Calculated properties

## Pd2Be (I4/mmm)
RPBE results
remark: not checked against measurements
Sharvin conductance per unit area through the (001) plane: 0.735 ×10¹⁵ S/m²
Sharvin conductance per unit area through the (100) plane: 0.832 ×10¹⁵ S/m²
Sharvin conductance per unit area through the (110) plane: 0.826 ×10¹⁵ S/m²
Sharvin conductance per unit area through the (101) plane: 0.808 ×10¹⁵ S/m²
Sharvin conductance per unit area through the (111) plane: 0.829 ×10¹⁵ S/m²
average Sharvin conductance per unit area over all plane orientations: 0.803 ×10¹⁵ S/m²

## AlN (aluminum nitride), interstitial Zn atom
r2SCAN with HSE06 band edges results
remark: a lower state may be missing; such peaks were too low in GaN
Eem (radiative h⁺ capture, initial charge 0): 2.84 eV

## beta-Si3N4 (P63/m), P on Si's site, net spin 0 μB at charge -1 and 1 μB at charge -2
r2SCAN results
remark: it has rearranged away from the named sites; one charge is never the lowest (negative U)
mass-weighted atomic displacement between the relaxed -1 and -2 charge states: 2.77 amu^½ Å
maximum atomic displacement between charge states -1 and -2: 0.42 Å

## α-quartz SiO2(0001) with 9.7 geminal silanols per nm², after adsorbing 1.4 HF per nm², 1.44 nm² cell
r2SCAN+rVV10 results
no. of broken back bonds (whole cell): 0.0